{"formula": "Hf2Ni3CuAl2", "sg": "P3m1", "case": "neutral Al-on-Ni antisite (next to 3 Al, 4 Hf and 4 Ni), 32-atom cell, from the pure elements", "xc": "DFT-LDA", "remark": "doubtful: it includes the strain energy of another functional's geometry", "ΔE_f [eV]": 0.49}
{"formula": "rhombohedral IGZO (InGaZnO4)", "sg": "R3m, No. 160", "case": "neutral interstitial S (S(i)), 28-atom cell, from the pure elements", "xc": "MACE-MPA-0 (machine-learned potential)", "ΔE_f [eV]": 3.48}
{"formula": "hexagonal Ti2Cu3Al intermetallic", "sg": "P6_3/mmc, No. 194", "case": "neutral Al-site vacancy (V(Al)), 36-atom cell, from the pure elements", "xc": "r2SCAN meta-GGA", "ΔE_f [eV]": 3.02}
{"formula": "monoclinic Ga3InSe4Te2", "sg": "Cm, No. 8", "case": "neutral native In interstitial (In(i)), 30-atom cell, from the pure elements", "xc": "r2SCAN+D4", "ΔE_f [eV]": 1.81}
{"formula": "monoclinic Zr4CO", "sg": "P2/m, No. 10", "case": "neutral native C interstitial (C(i)), 24-atom cell, from the pure elements", "xc": "PET-OMAD-S (machine-learned potential)", "ΔE_f [eV]": -1.67}
{"formula": "YSc3Al4N8", "sg": "Cm", "case": "neutral Sc vacancy (site 3 of 3), 64-atom cell, from the pure elements", "xc": "HSE06 hybrid DFT", "remark": "doubtful: it includes the strain energy of another functional's geometry", "ΔE_f [eV]": 10.55}
{"formula": "MgScCuZn", "sg": "F-43m", "case": "neutral Mg-on-Cu antisite, 32-atom cell, from the pure elements", "xc": "SOGGA", "remark": "doubtful: it includes the strain energy of another functional's geometry", "ΔE_f [eV]": 0.43}
{"formula": "Ag7Cu", "sg": "I4/mmm", "case": "neutral Cu vacancy, 32-atom cell, Ag-rich", "xc": "BEEF-vdW", "remark": "doubtful: it includes the strain energy of another functional's geometry", "ΔE_f [eV]": 0.88}